Compound	Functional	Result
VP4/Si(111)	r²SCAN	interface energy 1.12 J/m²
hexagonal Ho(10-10)/fergusonite GdNbO4(010) interface	r²SCAN+rVV10	shortest distance across 2.11 Å; interface dipole -0.16 eV